{"compound": "yttrium copper silicide Y3Cu4Si4", "space_group": "Immm", "system": "(100)-oriented surface, outermost layer Y3Cu4Si4, subsurface Y3Cu4Si4", "method": "r2SCAN", "Δz of surface Si (positive away from the slab center) [Å]": 0.06, "Δz of surface Cu (positive away from the slab center) [Å]": -0.20, "Δz of surface Y (positive away from the slab center) [Å]": 0.01}
{"compound": "intermetallic PdAuIn2(10-10)", "space_group": "P-3m1", "system": "outermost layer In, subsurface PdAu", "method": "r2SCAN", "Δz of surface In (positive away from the slab center) [Å]": -0.24}
{"compound": "BaBi2O6", "space_group": "Fddd", "system": "(011) surface, ending in O over O and Bi", "method": "r2SCAN", "Δz of surface O (positive away from the slab center) [Å]": -0.08}
{"compound": "thulium platinum silicide TmPt2Si2", "space_group": "I4/mmm", "system": "(101)-oriented surface, outermost layer a half layer of Tm, subsurface Pt", "method": "r2SCAN", "Δz of surface Tm (positive away from the slab center) [Å]": -0.34}
{"compound": "lithium rhodium fluoride LiRhF6", "space_group": "R-3", "system": "(0001)-oriented surface, outermost layer a half layer of Li, subsurface 3 F", "method": "r2SCAN", "Δz of surface Li (positive away from the slab center) [Å]": -2.12}
{"compound": "intermetallic ZrAu2(101)", "space_group": "I4/mmm", "system": "outermost layer Au, subsurface Zr", "method": "r2SCAN", "Δz of surface Au (positive away from the slab center) [Å]": -0.05}
{"compound": "L12 HfAl3", "space_group": "Pm-3m", "system": "(110) surface, ending in half a plane of Al over HfAl", "method": "r2SCAN", "Δz of surface Al (positive away from the slab center) [Å]": -0.08}
{"compound": "Zr2Au2In", "space_group": "P4/mbm", "system": "(110) surface, ending in half a plane of In over Zr", "method": "r2SCAN", "Δz of surface In (positive away from the slab center) [Å]": -0.05}
{"compound": "Ga2Al3O8", "space_group": "C2/m", "system": "(110) surface, ending in O over O and Ga", "method": "r2SCAN", "Δz of surface O (positive away from the slab center) [Å]": 0.15}
{"compound": "intermetallic TmPtAl(101)", "space_group": "Pnma", "system": "outermost layer TmPt, subsurface Tm", "method": "r2SCAN", "Δz of surface Pt (positive away from the slab center) [Å]": -0.26, "Δz of surface Tm (positive away from the slab center) [Å]": -0.08}
{"compound": "K2NiO2", "space_group": "I4/mmm", "system": "(110) surface, ending in K2NiO2 over K2NiO2", "method": "r2SCAN+U", "Δz of surface K (positive away from the slab center) [Å]": -0.02, "Δz of surface Ni (positive away from the slab center) [Å]": 0.00, "Δz of surface O (positive away from the slab center) [Å]": -0.06}
{"compound": "GeO8P2Pb(111)", "space_group": "C2/c", "system": "outermost layer 2 O, subsurface Pb", "method": "r2SCAN", "Δz of surface O (positive away from the slab center) [Å]": -0.02}